Simulation summary

DFT-r2SCAN run on Pd3Zr7 [P6_3mc] finished: first-neighbor distance r(Zr–Pd) = 2.70 Å
r²SCAN+rVV10 run on Y5Br8 [C2/m] finished: average Bader charge of Br = -0.78 e
DFT-r2SCAN run on NbFeSb [F-43m] finished: E_above_hull = 0.0 meV atom⁻¹, energy of cohesion = 4.80 eV atom⁻¹, ρ = 8.64 g/cm^3, spin-orbit-corrected formation energy per atom = -0.254 eV atom⁻¹
r²SCAN+rVV10 run on HgZnTe2 [Cm] finished: CBM effective mass = 0.06 mₑ